1. orthorhombic CdHgOSe(100) surface (Pca21), 6.7 Å film: DFT-LDA ionization potential 5.7 eV